{"compound": "the reaction Ru(CH3C(CH)C(CH2)CH3)(CO)3* → Ru(CO)3* + CH3C(CH)C(CH2)CH3* on Al/Ru-terminated RuAl(110)", "method": "rev-vdW-DF2", "remark": "the barrier may be far too high, as the path may not begin at the reactant's lowest pose", "Ru-C distance in the transition state (breaking bond) [Å]": 2.62, "magnitude of the transition state's imaginary frequency (rigid slab) [cm-1]": 117, "net Bader charge on the adsorbate in the transition state [e]": -1.77, "zero-point correction to the forward barrier [eV]": -0.14}
{"compound": "GaMe3 adsorbed on Ge(100)-(2×1), with one SH and one H on each dimer, and every SH on the same side of the row", "system": "associative (non-dissociative) adsorption at 0.78 nm⁻²", "method": "ωB97M-V//r²SCAN+rVV10", "remark": "not checked against measurements; at best metastable, as a reacted form is lower in r2SCAN+rVV10", "adsorption energy (negative if bound) [eV]": -0.62}
{"compound": "out-diffusion of boron at the (111) face of molybdenum", "system": "areal density 1.9 B atoms/nm², from the strongest binding site no more than 2.15 Å below the surface to the strongest one on it", "method": "RPBE on rescaled rev-vdW-DF2 geometries", "remark": "not checked against measurements; a host atom moved far off its site; a whole plane shifted sideways, so it may depend on the slab's size", "overall barrier (without zero-point energy) [eV]": 1.43}
{"compound": "amorphous Ga-Zn-O with Ga:Zn = 1:1", "system": "O atom (bonded to 2 Ga and 1 Zn; 3.67 Å from the defect) at interstitial H (charge +1; as a hydroxyl; nearest metals Ga at 2.4 Å, Zn at 2.5 Å, Ga at 2.6 Å, Zn at 3.1 Å and Zn at 3.1 Å)", "method": "HSE06 on r²SCAN geometries", "remark": "such values missed their lab check; a learned potential made the glass; includes a lasting rearrangement of the glass", "quadrupole coupling C_Q of ¹⁷O [MHz]": 5.73}
{"compound": "BeTe", "space_group": "F-43m", "system": "in shear on (111) along [-1-12], other stresses relaxed", "method": "r2SCAN", "remark": "on a coarse k-mesh that may miss the band edges", "band gap (at r2SCAN's highest stress) [eV]": 0.82}
{"compound": "Pca2_1 HfO2 (011) slab in vacuum (8 cation layers)", "system": "polar axis along c, clean surfaces", "method": "r²SCAN+rVV10", "remark": "not checked against measurements; it may have no barrier to the lower form; only metastable", "mean cation Bader charge in cation layer 1 (counted from the polarization's positive face) [e]": 2.57, "mean cation Bader charge in cation layer 2 (counted from the polarization's positive face) [e]": 2.65, "mean cation Bader charge in cation layer 3 (counted from the polarization's positive face) [e]": 2.65, "mean cation Bader charge in cation layer 4 (counted from the polarization's positive face) [e]": 2.65, "mean cation Bader charge in cation layer 5 (counted from the polarization's positive face) [e]": 2.65, "mean cation Bader charge in cation layer 6 (counted from the polarization's positive face) [e]": 2.66}
{"compound": "Si-Si bond oxidation in an aqueous medium with ClO⁻ as the oxidant (silicon represented by a Si(SiH3)2F-SiH3 cluster)", "system": "with 3 extra water molecules treated explicitly, 1 mol L⁻¹ etchant, oxidation via a multistep mechanism", "method": "ωB97M-V/C-PCM//B3LYP-D4", "remark": "this method missed its lab check", "Gibbs energy of the reactant complex relative to the separated reactants (25 °C) [kJ/mol]": 27.8, "Gibbs energy of the intermediate relative to the separated reactants (adduct, 25 °C) [kJ/mol]": -2.2, "Gibbs energy of the second transition state relative to the separated reactants (Si-O forms, Si-Si breaks and O-Cl breaks, 25 °C) [kJ/mol]": 31.0, "Gibbs energy of the product complex relative to the separated reactants (25 °C) [kJ/mol]": -494.4}
{"compound": "rutile (TiO2)", "system": "Re_Ti, M_tot = 1 μ_B at q = +2, M_tot = 2 μ_B at q = +1, metastable state at q = +1", "method": "HSE06", "remark": "depends on the cell's size", "mass-weighted displacement ΔQ between the charge states (+2/+1) [amu^½ Å]": 1.96, "largest displacement of an atom between the charge states (+2/+1) [Å]": 0.09}